Simulation summary

Task: estimate the vdW-DF2 result for SrLaPt$_{2}$P$_{2}$ (space group P$\bar{3}$m1).
Answer: electronic DOS in a window of about ±0.2 eV centered on the Fermi energy 0.219 states/eV per atom

Task: estimate the PBEsol result for MgIr$_{2}$In (space group Fm$\bar{3}$m).
Answer: electronic DOS in a window of about ±0.2 eV centered on the Fermi energy 0.296 states/eV per atom, Fermi velocity averaged over the Fermi surface 8.721 10⁵ m/s, shear modulus (VRH average) 89.10 GPa, Young's modulus (Voigt–Reuss–Hill average) 230.5 GPa, C$_{11}$ 264.0 GPa and C$_{12}$ 146.7 GPa

Q: What does r2SCAN+rVV10 give for PtSnSb (space group Pmn2$_{1}$)?
A: The electronic DOS in a window of about ±0.2 eV centered on the Fermi energy is 0.297 states/eV per atom.

Q: What does PBEsol give for Cu$_{3}$Ir$_{4}$Ge$_{2}$ (space group P$\bar{3}$m1)?
A: The electronic DOS in a window of about ±0.2 eV centered on the Fermi energy is 0.538 states/eV per atom, the shear modulus (VRH average) is 83.61 GPa, the Young's modulus (Voigt–Reuss–Hill average) is 225.6 GPa, the C$_{11}$ is 389.6 GPa, the C$_{12}$ is 206.2 GPa and the C$_{13}$ is 173.0 GPa.

Task: estimate the LDA result for TaNi$_{2}$ (space group P6/mmm) (constrained to the MoNi$_{2}$ lattice).
Answer: electronic DOS in a window of about ±0.2 eV centered on the Fermi energy 1.092 states/eV per atom, Fermi velocity averaged over the Fermi surface 3.826 10⁵ m/s and highest spin magnetic moment among all atomic sites 0.000 Bohr magnetons

Q: What does r²SCAN give for Co3Ge (space group Pm-3m) (remark: doubtful)?
A: The electronic DOS in a window of about ±0.2 eV centered on the Fermi energy is 0.995 states/eV per atom, the Fermi velocity averaged over the Fermi surface is 3.102 10⁵ m/s and the spin polarisation near the Fermi level is -56.68 %.

Task: estimate the SCAN result for InZnGaAl$_{2}$ (space group I4mm).
Answer: electronic DOS in a window of about ±0.2 eV centered on the Fermi energy 0.333 states/eV per atom

Task: estimate the PBEsol+SOC result for Ca$_{2}$CrO$_{4}$ (space group I4/mmm).
Answer: electronic DOS in a window of about ±0.2 eV centered on the Fermi energy 0.333 states/eV per atom, highest spin magnetic moment among all atomic sites 1.653 Bohr magnetons and maximum on-site orbital magnetic moment (absolute value) 0.029 Bohr magnetons